## LiCu₂Se₂ (P-3m1)
DFT (r2SCAN) results
shear modulus: 18 GPa
Young's modulus (Y): 49 GPa

## Cu₂InAlS₄ (I-4)
r2SCAN+rVV10 results
shear modulus: 31 GPa
Young's modulus (Y): 83 GPa